Simulation summary

## cubic Tl₂₄PbMg₃Cl₃₂ in Pm3̄m, cubic
HSEsol results
magnetic moment per atom: 0.00 μB per atom

## triclinic Ag₈GeAs₇Se₁₆ in P1̄, triclinic
r2SCANh results
magnetic moment per atom: 0.00 μB per atom

## ZnNi2O3(O2) in C2/m
r²SCAN results
remark: the magnetic order is undecided
magnetic moment per atom: 0.25 μB per atom

## monoclinic Zr₂TiTe₄ in C2/m, monoclinic
r2SCAN+rVV10 results
magnetic moment per atom: 0.00 μB per atom

## tetragonal BaAl₁₁ in I4₁/amd, tetragonal
r²SCAN results
magnetic moment per atom: 0.00 μB per atom

## monoclinic Ca₃Al₂As₄ in C2/c, monoclinic
r²SCAN results
magnetic moment per atom: 0.00 μB per atom

## corkite (PbFe₃(PO₄)(SO₄)(OH)₆)
r2SCAN+U results
magnetic moment per atom: 0.00 μB per atom

## triclinic Sb₈Se₉S₃ in P1̄, triclinic
HSE06+D3 results
magnetic moment per atom: 0.00 μB per atom

## monoclinic Cu₂B₂Se₃S in C2, monoclinic
r²SCAN results
magnetic moment per atom: 0.00 μB per atom

## orthorhombic NbAu₃ in Pmmn, orthorhombic
r²SCAN results
magnetic moment per atom: 0.00 μB per atom

## monoclinic HgBe₁₅Te₈S₈ in C2, monoclinic
r2SCANh results
magnetic moment per atom: 0.00 μB per atom

## cubic SrTiO₃
r2SCAN+U results
magnetic moment per atom: 0.00 μB per atom

## tetragonal Fe₁₃Co₃ in P4/mmm, tetragonal
r²SCAN results
magnetic moment per atom: 2.48 μB per atom

## tetragonal Zn₃BeTe₄ in I4̄2m, tetragonal
r2SCAN+rVV10 results
magnetic moment per atom: 0.00 μB per atom

## orthorhombic CsGd₂CuS₄ in Cmcm, orthorhombic
r²SCAN results
magnetic moment per atom: 0.00 μB per atom

## Ga4SnAs2S in I-42m
r2SCAN+rVV10 results
magnetic moment per atom: 0.00 μB per atom

## tetragonal AgZn₂InTe₄ in I4̄, tetragonal
r2SCAN+rVV10 results
magnetic moment per atom: 0.00 μB per atom

## CaGe2O5 in Pbam
HSE06 results
magnetic moment per atom: 0.00 μB per atom

## monoclinic BaY₄Si₅O₁₇ in P2₁/m, monoclinic
r²SCAN results
magnetic moment per atom: 0.00 μB per atom

## rhombohedral ScHf₅N₆ in R3̄m, rhombohedral
r²SCAN results
magnetic moment per atom: 0.00 μB per atom

## CaCu2Si in P21/c
r²SCAN results
magnetic moment per atom: 0.00 μB per atom

## Magnéli phase V₅O₉
HSE06 results
remark: the magnetic order is undecided
magnetic moment per atom: 0.50 μB per atom

## tetragonal LaPd₂Au₄ in I4/mmm, tetragonal
r²SCAN results
magnetic moment per atom: 0.00 μB per atom

## tetragonal Sr₂Cu₂CoO₂S₂ in I4/mmm, tetragonal
r²SCAN results
magnetic moment per atom: 0.00 μB per atom